DFT results

With optB88-vdW, we obtain for monoclinic HfZrS₂Se₂ (space group No. 8) a calculated smallest direct gap of 0.632 eV.